First-principles data

MACE-MPA-0 (machine-learned potential) predicts that AuGaV (P6̄2m) (remark: not the ground state; doubtful: it relaxed to a cell whose proportions differ from the given one's by over 8%) has a volume of 15.7 Å³/atom.